First-principles data

r2SCAN meta-GGA gives a neutral Sn vacancy in La3RhIn3Sn2 (P31m) (27-atom cell) a mean outward shift of the defect site's first shell of neighbours of -0.060 Å and a largest shift of a host atom of 0.095 Å.
r2SCAN meta-GGA predicts that the neutral Vac_Pt defect (next to 10 Cu and 2 Ni) in intermetallic Pt₄Ni₃Cu₉ (#38) (supercell of 32 atoms) has a mean outward shift of the defect site's first shell of neighbours of -0.048 Å and a largest shift of a host atom of 0.071 Å.
r2SCAN meta-GGA predicts that the neutral Ge_Ag defect (site 2 of 2) in Pd₁₂Ag₃Ge (palladium silver germanide) (#123) (supercell of 32 atoms) has a mean outward shift of the defect site's first shell of neighbours of -0.035 Å and a largest shift of a host atom of 0.674 Å.
r2SCAN meta-GGA predicts that the neutral Ga_In defect (next to 9 In and 2 Sn) in intermetallic In₆GaSn₂ (#12) (supercell of 27 atoms) has a mean outward shift of the defect site's first shell of neighbours of -0.069 Å and a largest shift of a host atom of 0.106 Å.
GGA-PBEsol predicts that a neutral Ag-on-Cu antisite in GdAgCu4 (F-43m) (24-atom cell) has a mean outward shift of the defect site's first shell of neighbours of 0.062 Å and a largest shift of a host atom of 0.071 Å.
r2SCAN meta-GGA gives the neutral Al_Rh defect (site 1 of 3) in ordered LaRh₂Ga₁.₅Al₀.₅ (#115) (supercell of 30 atoms) a mean outward shift of the defect site's first shell of neighbours of 0.066 Å and a largest shift of a host atom of 0.163 Å.
r2SCAN meta-GGA predicts that the neutral Rh_Ge defect in Ba₂Rh₅Ge₄ (barium rhodium germanide) (#69) (supercell of 33 atoms) has a mean outward shift of the defect site's first shell of neighbours of 0.006 Å and a largest shift of a host atom of 0.389 Å.
r2SCAN meta-GGA gives the neutral Vac_Ga defect (site 2 of 3) in Al₄Ga₃As₆Sb (#44) (supercell of 28 atoms) a mean outward shift of the defect site's first shell of neighbours of -0.086 Å and a largest shift of a host atom of 0.146 Å.
GGA-PBEsol gives the neutral Vac_U defect in URh₂Si₂ (uranium rhodium silicide) (#69) (supercell of 30 atoms) a mean outward shift of the defect site's first shell of neighbours of -0.004 Å and a largest shift of a host atom of 0.074 Å.
r2SCAN meta-GGA predicts that a neutral Al-on-Zn antisite in PtZn2Al (P63/mmc) (32-atom cell) has a mean outward shift of the defect site's first shell of neighbours of 0.015 Å and a largest shift of a host atom of 0.106 Å.
r2SCAN meta-GGA predicts that the neutral Sb_Al defect (next to 2 As and 2 Sb) in Al₃AsSb₂ (#119) (supercell of 54 atoms) has a mean outward shift of the defect site's first shell of neighbours of 0.241 Å and a largest shift of a host atom of 0.418 Å.
GGA-PBEsol gives the neutral Vac_Sn defect (3-fold site) in alpha-tin difluoride (#15) (supercell of 48 atoms) a mean outward shift of the defect site's first shell of neighbours of 0.543 Å and a largest shift of a host atom of 2.607 Å.
GGA-PBEsol gives a neutral Sb-on-Pd antisite (next to 2 Mg, 7 Pd and 3 Sb) in MgPd4Sb (C2/m) (36-atom cell) a mean outward shift of the defect site's first shell of neighbours of 0.076 Å and a largest shift of a host atom of 0.328 Å.
r2SCAN meta-GGA predicts that the neutral Vac_In defect in InAgGeSe₄ (#82) (supercell of 35 atoms) has a mean outward shift of the defect site's first shell of neighbours of -0.658 Å and a largest shift of a host atom of 1.084 Å.
r2SCAN meta-GGA gives the neutral Co_W defect in intermetallic WCo₂Ni (#123) (supercell of 32 atoms) (remark: doubtful) a mean outward shift of the defect site's first shell of neighbours of -0.013 Å and a largest shift of a host atom of 0.026 Å.
r2SCAN meta-GGA predicts that the neutral Vac_Cr defect in intermetallic CrMn₅Fe₂ (#139) (supercell of 32 atoms) (remark: doubtful: the cell may not be fully relaxed) has a mean outward shift of the defect site's first shell of neighbours of -0.064 Å and a largest shift of a host atom of 0.225 Å.